Simulation summary

Formula	Symmetry	System	Functional	D(E) averaged from about 0.4 eV below to about 0.4 eV above E_F [states/eV per atom]
CaZn₃Ga	I4mm	Hg substitutional on Ga (Hg(Ga)), 1 in every 5 substituted	SOGGA	0.417
Cu₃Zn	I4/mmm	Ag substitutional on Cu (Ag(Cu)) (site 2 of 2), 1 in every 24 substituted	HSE	0.217